{"formula": "TaWReAsP2", "sg": "Cm", "xc": "PBE", "density of states within about 0.4 eV of the Fermi level [states/eV per atom]": 0.494}
{"formula": "Nb2Si4C5", "sg": "R-3m", "xc": "rev-vdW-DF2", "density of states within about 0.4 eV of the Fermi level [states/eV per atom]": 0.217}
{"formula": "Co3Pt2Cu3Al8", "sg": "Pmm2", "case": "+1.2% isotropic strain within the (001) plane", "xc": "PBEsol", "density of states within about 0.4 eV of the Fermi level [states/eV per atom]": 0.382, "spin polarisation near the Fermi level [%]": 0.39, "largest spin moment on one atom [μB]": 0.524, "energy relative to the unstrained cell [meV/atom]": 1.116, "mean in-plane stress, positive in tension [GPa]": 1.366}
{"formula": "CuCo2S4 (copper cobalt sulfide)", "sg": "Fd-3m", "case": "at 10 GPa", "xc": "LDA", "density of states within about 0.4 eV of the Fermi level [states/eV per atom]": 0.400}
{"formula": "HfNbN2", "sg": "Cm", "case": "+2% isotropic strain within the (001) plane", "xc": "r2SCAN", "density of states within about 0.4 eV of the Fermi level [states/eV per atom]": 0.332, "energy relative to the unstrained cell [meV/atom]": 14.44, "mean in-plane stress, positive in tension [GPa]": 10.31}
{"formula": "Zr3NbTi4Si8", "sg": "Pmm2", "xc": "PBE", "density of states within about 0.4 eV of the Fermi level [states/eV per atom]": 0.580}
{"formula": "Ti3C2Si MAX phase", "case": "+2.4% isotropic strain within the (0001) plane", "xc": "PBEsol", "density of states within about 0.4 eV of the Fermi level [states/eV per atom]": 0.308, "energy relative to the unstrained cell [meV/atom]": 16.57, "mean in-plane stress, positive in tension [GPa]": 9.210}
{"formula": "RuCoSi4", "sg": "R-3m", "case": "at 8 GPa", "xc": "PBE", "density of states within about 0.4 eV of the Fermi level [states/eV per atom]": 0.397}
{"formula": "BaMgB8", "sg": "Pmn21", "case": "on the lattice of CaMgB8", "xc": "r2SCAN", "density of states within about 0.4 eV of the Fermi level [states/eV per atom]": 0.053}
{"formula": "PbSi2Ge3", "sg": "Cm", "case": "+2.25% isotropic strain within the (100) plane", "xc": "PBE+rVV10L", "density of states within about 0.4 eV of the Fermi level [states/eV per atom]": 0.135}
{"formula": "W3ReS8", "sg": "Pmm2", "case": "-2.4% [001] uniaxial strain", "xc": "r²SCAN+D3(BJ)-ATM", "density of states within about 0.4 eV of the Fermi level [states/eV per atom]": 0.220, "energy relative to the unstrained cell [meV/atom]": 6.649, "uniaxial stress, positive in tension [GPa]": -4.972}
{"formula": "Ru2PtNiGe4", "sg": "Pm", "case": "+2% uniaxial strain along [100]", "xc": "AM05", "density of states within about 0.4 eV of the Fermi level [states/eV per atom]": 0.436}
{"formula": "Fe (iron)", "sg": "I4/mmm", "xc": "PBE", "density of states within about 0.4 eV of the Fermi level [states/eV per atom]": 1.291, "largest spin moment on one atom [μB]": 1.644, "observed": "Fe (γ (fcc)): ordered moment 0.7 μB (for Fe, precipitates in fcc copper, 1.5-4.6 K, neutron diffraction)"}
{"formula": "NbSi5C6", "sg": "P3m1", "case": "+1.6% isotropic strain within the (0001) plane", "xc": "GFN1-xTB (tight binding)", "density of states within about 0.4 eV of the Fermi level [states/eV per atom]": 0.299, "energy relative to the unstrained cell [meV/atom]": 7.938, "mean in-plane stress, positive in tension [GPa]": 6.493}
{"formula": "ZrTi7N8", "sg": "C2/m", "case": "+1% biaxial strain in the (001) plane, other dimensions held", "xc": "vdW-DF-C09", "density of states within about 0.4 eV of the Fermi level [states/eV per atom]": 0.403}
{"formula": "Na2FeCdAs2", "sg": "P-4m2", "case": "spins ferromagnetic", "xc": "PBEsol", "density of states within about 0.4 eV of the Fermi level [states/eV per atom]": 0.664, "spin polarisation near the Fermi level [%]": -64.41, "largest spin moment on one atom [μB]": 2.939}
{"formula": "Fe3Pt3PdNi5", "sg": "Pm", "case": "+1% [100] uniaxial strain", "xc": "r2SCAN", "density of states within about 0.4 eV of the Fermi level [states/eV per atom]": 0.647, "spin polarisation near the Fermi level [%]": -53.98, "largest spin moment on one atom [μB]": 3.381}
{"formula": "ZrNb5CN5", "sg": "P3m1", "case": "at 8 GPa", "xc": "PBE", "density of states within about 0.4 eV of the Fermi level [states/eV per atom]": 0.398}
{"formula": "WMo2N3", "sg": "P63/mmc", "case": "at 2.5 GPa", "xc": "r2SCAN", "density of states within about 0.4 eV of the Fermi level [states/eV per atom]": 0.444}
{"formula": "Sr5Bi3", "sg": "P63/mcm", "xc": "revTPSS", "density of states within about 0.4 eV of the Fermi level [states/eV per atom]": 0.313}
{"formula": "Hf3Zr3TiN7", "sg": "I4mm", "xc": "PBE", "density of states within about 0.4 eV of the Fermi level [states/eV per atom]": 0.348}
{"formula": "RePt3S6Se2", "sg": "P2/m", "xc": "PBE+D3(BJ)", "density of states within about 0.4 eV of the Fermi level [states/eV per atom]": 0.387, "spin polarisation near the Fermi level [%]": -1.21, "largest spin moment on one atom [μB]": 1.244}
{"formula": "SnSi5C4Ge2", "sg": "P3m1", "case": "+1.5% biaxial strain in the (10-10) plane", "xc": "PBE", "density of states within about 0.4 eV of the Fermi level [states/eV per atom]": 0.176, "energy relative to the unstrained cell [meV/atom]": 5.709, "mean in-plane stress, positive in tension [GPa]": 4.039}
{"formula": "NiAgIn2", "sg": "P2/m", "xc": "PBE", "density of states within about 0.4 eV of the Fermi level [states/eV per atom]": 0.383}